* SiO2(101) (α-cristobalite, 4.9 single silanols/nm²), band of the O-H stretch of OH bonded to two Hf (one mode per cell) at the reacting site after the step Hf-O-H* + HfCl4 → Hf-O-HfCl3* + HCl (earlier: HfCl4 binds at O-H and loses Cl as HCl, then H2O replaces the grafted group's Cl with OH, releasing HCl (three times)), cell area 1.6 nm²: PBEsol (remark: the product may have lower forms) average length of the bonds undergoing the stretching vibration 0.973 angstrom
* Cl on O's site in amorphous In-Ga oxide (In:Ga = 3:1), at an O site originally bonded to Ga at 1.84 Å, Ga at 1.88 Å, In at 2.18 Å, Fermi level at the conduction band minimum, against ½Cl2 and ½O2: HSE06 (relaxed in HSE06) (remark: a learned potential made the glass; not checked against measurements; one site in one model; the ion has left its site, so it's more like an interstitial near a neutral vacancy) ΔEf (charge -1) 3.68 eV
* gaseous W(C16H20)(Me)2 (C16H20 has SMILES CC(C)(c1ccc[cH-]1)C(C)(C)c1ccc[cH-]1), from the crystal with space group P21/c, 4 formula units per primitive cell: rev-vdW-DF2 μ 2.90 D, mean distance between bonded tungsten and carbon atoms 2.295 angstrom
* isolated neutral O–Si atom pair, most stable electronic state found, plus sign indicates excess positive charge on the Si side: scalar-relativistic r2SCAN electric dipole moment at an internuclear distance of 0.8 Å 1.10 D, electric dipole moment at an internuclear distance of 0.9 Å 1.35 D, electric dipole moment at an internuclear distance of 1 Å 1.52 D, electric dipole moment at an internuclear distance of 1.1 Å 1.74 D, electric dipole moment at an internuclear distance of 1.2 Å 2.01 D, electric dipole moment at an internuclear distance of 1.3 Å 2.30 D
* gaseous NF3, name: nitrogen trifluoride: CCSD(T)//ωB97X-D3(BJ) ionisation energy (vertical) 13.63 eV
* interstitial H in amorphous InGaZnO4 of low density (4.75 g/cm³), 168-atom sample no. 5: HSE06 + transition-state theory with r2SCAN prefactors (remark: a learned potential made the glass; the activation energy is too high, to judge by measurements) log10 D_eff [cm²/s] (T = 100 °C, EF = CBM, trapping at q = -1) -21.6, log10 D_eff [cm²/s] (T = 200 °C, EF = CBM, trapping at q = -1) -17.3, log10 D_eff [cm²/s] (T = 300 °C, EF = CBM, trapping at q = -1) -14.5, log10 D_eff [cm²/s] (T = 400 °C, EF = CBM, trapping at q = -1) -12.5
* amorphous In-Ga-Zn-O (In:Ga:Zn = 1:1:2), O atom (bonded to 2 Ga and 2 Zn at 1.89 to 2.09 Å), defect-free, melt-quenched sample 6: r2SCAN (remark: such values missed their lab check; a learned potential made the glass) electric quadrupole coupling constant C_Q of the O-17 nucleus 2.17 MHz, asymmetry parameter of the nuclear quadrupole interaction 0.59
* TiAlN2 (space group I4_1/amd), F_i center, most stable site, F takes a site of N and pushes that atom out, F next to 2 Al and 3 Ti and 1 N, host N displaced off the lattice sites: r2SCAN (remark: rough, from a coarse k-mesh) V_rel 12.6 Å³
* wurtzite InN (space group P63mc), Al on In's site, neutral, 1e20 defects/cm³: PBEsol (partly with r2SCAN force constants) + T-matrix and Boltzmann transport (remark: the same calculation in r2SCAN missed its lab check; the host's gap nearly or wholly closes in this functional) in-plane (⊥ c) lattice thermal conductivity at 300 K 61.9 W/mK, c-axis lattice thermal conductivity κL at 300 K 65.7 W/mK
* amorphous MoO3 with 4.1 OH per nm² (a model of molybdenum's native oxide), reaction MoCl5 → MoCl4* + Cl* at a full inhibitor layer of 3-hexyne (bound by hexyne + H* → C6H11*; 2.7 per nm²), 1.46 nm² cell, gas at 10 Pa: transition-state theory on HSE06-D3(BJ)//r2SCAN+rVV10 (remark: not checked against measurements; an unconfirmed saddle; its electronic state is in doubt; may be too low, as electrons probably enter the slab's coarsely sampled conduction band; one patch of a glass that a learned potential made; with estimated vibrations) base-10 logarithm of the per-site forward rate in s⁻¹ at 400 °C, assuming no reverse reaction 4.0
* c-CeO2(110) (fluorite, Fm-3m, free-standing slab, 8 cation layers), each surface carrying 2 added H2O per 42 Å²: one-shot HSE06 on r2SCAN+rVV10 orbitals and geometries (remark: not checked against measurements; sensitive to the arrangement of H; the k-mesh can miss a band edge) E_vac − E_VBM averaged over both surfaces 6.20 eV
* 4H-SiC (space group P63mc), O on C's site next to interstitial H, in its lowest form at each charge: HSE06 (remark: the pair may not be bound; not checked against measurements) min eig(Pij), elastic dipole tensor, q = +3, EF − E_VBM = 0 (positive for expansion) -6.5 eV, median eigenvalue of Pij for q = +3 and EF = Ev (positive = lattice expansion) 3.7 eV, P_max(q = +3, EF = E_VBM), largest eigenvalue of the elastic dipole tensor (positive = expansion) 8.0 eV